DFT results

r2SCAN ΔSCF on r2SCAN+rVV10 geometries run on hydroxylated α-Al2O3(0001) surface with 15.3 bridging OH groups per nm², surface O atom (bonded to H and Al, and to Nb of the adsorbate; donating 2 H bonds to O; 0.4 Å above the adsorbate-free surface's top heavy atom) beside intact adsorbed NbF5, adsorbate coverage of 0.73 per nm² (remark: its lab check passed, but had no case like this; a bond of the surface opens) finished: O 1s core-electron binding energy (CEBE) from the adsorbate-free substrate's vacuum level on a scale anchored to one measured line = 536.37 eV, O 1s chemical shift referenced to the substrate's own O 1s line = 2.13 eV, initial-state part of BE(O 1s) − BE(substrate O 1s) = 1.97 eV, final-state (screening) contribution to the O 1s binding energy shift from the substrate line = 0.16 eV